Within r2SCAN-D4//ωB97X-D3(BJ), the electron-induced loss of a singly charged hydrogen cation from gas-phase FSO₃H leaving neutral OSFO₂ and 2 free electrons (parent molecule: fluorosulfonic acid) (remark: not checked against measurements) is found to have a thermochemical threshold E$_{th}$(0 K) of 17.86 eV.
A Ga atom (bonded to 5 O and 1 H; to 5 O without the defect; 1.90 Å from the defect) at an O vacancy holding one H (charge -1; as H on metal; the missing O was bonded to 1 In, 1 Ga and 1 Zn; nearest metals In at 1.6 Å, Ga at 1.7 Å, Zn at 2.5 Å, Zn at 2.7 Å and Ga at 3.7 Å) in amorphous InGaZnO4 was studied in r²SCAN (remark: not checked against measurements; a learned potential made the glass; metals trap two of the electrons, and in HSE06 such forms are almost never as stable as charge +1; without the cell's charged background, about 0.2 eV higher per unit of positive charge; with the core hole its sign may differ), where its Ga 1s binding energy shift in the initial-state approximation, relative to the Ga mean in the pristine film equals 0.17 eV and its Ga 1s BE shift (initial state only, same atom, defective minus pristine) equals -0.31 eV.
Within PBE0-D3(BJ)//ωB97X-D3(BJ), the gas-phase dissociation Y(vinyl)Cl2 → YCl2 + C2H3 (remark: not checked against measurements) is found to have a bond dissociation energy (BDE) at 0 K of 3.40 eV.
Within r2SCAN+rVV10, dichlorobis(cyclopentadienyl)hafnium adsorbed on β-Si$_3$N$_4$(0001) with mixed OH/NH termination (6.0 and 6.0 groups per nm², respectively) (lateral cell area: 1.50 nm²) (remark: not checked against measurements; the slab has a lower form) is found to have a molecular adsorption energy (negative if bound) of -0.78 eV.
Within ωB97M-V/C-PCM//B3LYP-D4, Hf-O bond breaking by F⁻(aq) in HfO$_2$ modeled as a Hf(OH)$_3$-OHf(OH)$_3$ cluster (1 further explicit water, etchant at 1 mol/L, a path on which the metal first binds the new group) (remark: this method missed its lab check; the metal has fewer neighbors than in many solids, so may react far more easily than its film; the metal may hold too few waters; with so few waters the separated reactants lie too high, so the etchant seems too reactive; ωB97M-V's barriers on metals are below measured ones; forms with a further bridge, which can be much lower, were left out) is found to have a ΔG‡ at 25 °C (maximum rise in G from the reactants or any prior minimum) of 78.5 kJ/mol and a lg(k/s⁻¹) per bond from Eyring theory at 25 °C and c(etchant) = 1 mol/L of -1.0.
TiO$_2$:Sc (rutile, 2 Sc_Ti + 1 V_O in 8 f.u.) (lowest arrangement found, (110) film clamped to the lattice of IrO2, space group Imm2) was studied in DD-PBE0 on r2SCAN+rVV10 geometries (remark: not checked against measurements; for one orientation of the dopants), where its calculated energy gap equals 4.08 eV.
Within DD-r2SCAN, a Cl dopant on an O site neighboring a C dopant on an O site (Cl$_{\mathrm{O}}$–C$_{\mathrm{O}}$) in monoclinic gallia (ground-state configuration in each charge state) (remark: not checked against measurements) is found to have a defect relaxation volume in charge state -1 at E$_F$ = E$_{VBM}$ of 19.9 Å3, a relaxation volume in charge state -1 with the Fermi level at the conduction band minimum of 12.7 Å3, a dE_f/dε_∥ ((001) biaxial strain, tension positive, charge state -1, E$_F$ = E$_{VBM}$) of -329 meV/% and a formation energy strain slope, uniaxial tension ∥ [100], q = -1, E$_F$ − E$_{VBM}$ = 0 of -88 meV/%.
An O atom (neighbours Ga at 1.81 Å (which has 3 O), Ga at 2.04 Å (5 O), In at 2.19 Å (5 O); 2.83 Å from the defect) at an O vacancy (charge +1; the missing O was bonded to 4 Ga; nearest metals Ga at 1.9 Å, Ga at 2.3 Å, Ga at 2.3 Å, Ga at 2.4 Å and Ga at 3.2 Å) in non-crystalline In-Ga oxide of metal composition In:Ga = 1:2 was studied in HSE06 on r2SCAN geometries (remark: not checked against measurements; a learned potential made the glass; this form is never the stable one in HSE06), where its contact hyperfine parameter for O-17 equals -25.1 MHz, its ¹⁷O hyperfine coupling A$_{xx}$ (smallest-magnitude principal value) equals -11.6 MHz, its principal ¹⁷O HFCC (middle in magnitude) equals -12.4 MHz and its largest-magnitude ¹⁷O A-tensor principal component equals -51.2 MHz.